First-principles data

Compound	Case	Functional	Remark	Energy of the transition state relative to the gas-phase reactant [eV]
(CH3)3CNH2* dissociation to CH3C(CH2)(CH3)NH2* + H* on Br/Mo(110) with 5.3 Br atoms/nm²	1.12 nm² cell	optB88-vdW//rev-vdW-DF2	the same calculation in rev-vdW-DF2 missed its lab check on clean surfaces' barriers; the layer rearranges into a higher form than its reference, and a lower one may exist; any barrier to entering the layer is left out	-0.13
H abstraction from adsorbed Ru(acac)2(CO)2, giving Ru(CH3C(O)CHC(CH2)O)(acac)(CO)2* and H*, on ruthenium(0001) bearing a NH precoverage of 3.8 nm⁻²	1.59 nm² cell, acac: acetylacetonate	RPBE//rev-vdW-DF2	any barrier to entering the layer is left out	1.41
BH2OC(CH3)(CHC(CH3)(O))(a) → BHOC(CH3)(CHC(CH3)(O))(a) + H(a) on rhodium(100)	-	RPBE//rev-vdW-DF2	-	0.19
O2* → 2 O* on Cp-precovered Ir(211) (1.6 Cp/nm²)	1.82 nm² cell	r2SCAN+rVV10//rev-vdW-DF2	the same calculation in rev-vdW-DF2 missed its lab check on clean surfaces' barriers; any barrier to entering the layer is left out	-2.54